DFT results

Formula & Symmetry & Case & Method & Result \\
\hline
VCuZn6 & P4/mmm & - & r2SCAN meta-GGA & mean density of states in a window of roughly ±0.2 eV centred on E_F 0.382 states/eV per atom \\
W2NiAl3 & R-3m & under uniaxial strain of -3% in the [0001] direction & LAK & mean density of states in a window of roughly ±0.2 eV centred on E_F 0.364 states/eV per atom \\
Nb2C & P-3m1 & under uniaxial strain of -3.6% in the [0001] direction & MS1 & mean density of states in a window of roughly ±0.2 eV centred on E_F 0.464 states/eV per atom; ⟨v_F⟩ 3.339 10⁵ m/s; total energy per atom referenced to zero strain 23.54 meV atom⁻¹; longitudinal stress in uniaxial tension (+) or compression (−) -14.51 GPa \\
AlB2-type ScB2 & P6/mmm & - & r2SCAN meta-GGA & mean density of states in a window of roughly ±0.2 eV centred on E_F 0.282 states/eV per atom; ⟨v_F⟩ 6.299 10⁵ m/s \\
Mo2IrNi & Pmmm & - & DFT-LDA & mean density of states in a window of roughly ±0.2 eV centred on E_F 0.750 states/eV per atom; ⟨v_F⟩ 3.778 10⁵ m/s \\
NiCu2In4 & R-3m & - & HSE06 hybrid DFT & mean density of states in a window of roughly ±0.2 eV centred on E_F 0.362 states/eV per atom \\
Hf2TaSe4Te2 & P3m1 & under uniaxial strain of +1% in the [1-100] direction & r2SCAN+D3(BJ) & mean density of states in a window of roughly ±0.2 eV centred on E_F 0.354 states/eV per atom; total energy per atom referenced to zero strain 0.831 meV atom⁻¹; longitudinal stress in uniaxial tension (+) or compression (−) 1.025 GPa \\
ordered PbGe0.5Si3.5 & R3m & - & SOGGA & mean density of states in a window of roughly ±0.2 eV centred on E_F 0.126 states/eV per atom \\
YHfSb & P4/nmm & - & r2SCAN meta-GGA & mean density of states in a window of roughly ±0.2 eV centred on E_F 0.754 states/eV per atom; orientationally averaged unscreened plasma frequency 3.381 eV; Drude plasma frequency for light polarized in the basal plane 3.867 eV; c-axis unscreened plasma energy 2.095 eV; direction-averaged resistivity scaling figure of merit (ρ_0λ) 17.02 10⁻¹⁶ Ω m²; bulk resistivity × MFP, basal plane 13.10 10⁻¹⁶ Ω m² \\
ZrNi2Si2 & I4/mmm & under uniaxial strain of +1.5% in the [001] direction & BLYP & mean density of states in a window of roughly ±0.2 eV centred on E_F 0.626 states/eV per atom; total energy per atom referenced to zero strain 1.479 meV atom⁻¹; longitudinal stress in uniaxial tension (+) or compression (−) 2.295 GPa \\
Y2NBi & P4/nmm & - & optB86b-vdW & mean density of states in a window of roughly ±0.2 eV centred on E_F 0.103 states/eV per atom \\
Cu3AgIn & Cm & - & r2SCAN meta-GGA & mean density of states in a window of roughly ±0.2 eV centred on E_F 0.275 states/eV per atom \\
MgCdHgSnO4 & Cm & - & GGA-PBEsol & mean density of states in a window of roughly ±0.2 eV centred on E_F 0.121 states/eV per atom \\
TiNbMoZn & P4mm & -2% uniaxial strain along [001] & r2SCAN+rVV10 & mean density of states in a window of roughly ±0.2 eV centred on E_F 0.777 states/eV per atom; ⟨v_F⟩ 3.012 10⁵ m/s; total energy per atom referenced to zero strain 3.408 meV atom⁻¹; longitudinal stress in uniaxial tension (+) or compression (−) -3.678 GPa \\
TiHfCN & P4mm & - & SOGGA & mean density of states in a window of roughly ±0.2 eV centred on E_F 0.248 states/eV per atom \\
La3Ga2 & I4/mmm & - & GGA-PBEsol & mean density of states in a window of roughly ±0.2 eV centred on E_F 1.064 states/eV per atom \\